Calculated properties

HfNb4C3 (P63/mmc); HSE06 hybrid DFT; density of states within about 0.4 eV of the Fermi energy: 0.394 states/eV per atom